1. amorphous InGaZnO4, In atom (bonded to 5 O and 1 H; to 6 O without the defect; 1.85 Å from the defect) at interstitial H (charge -1; as H on metal; nearest metals Zn at 1.7 Å, In at 1.8 Å, Ga at 2.9 Å, Zn at 3.0 Å and In at 3.2 Å): r2SCAN (remark: not checked against measurements; a learned potential made the glass; usually not the lowest form at this charge; includes a lasting rearrangement of the glass; without the cell's charged background, about 0.2 eV higher per unit of positive charge; with the core hole its sign may differ) In 1s BE shift (initial state only) vs. mean In BE of the defect-free film -0.25 eV, In 1s binding energy shift without final-state effects, relative to the same atom in the absence of the defect -0.21 eV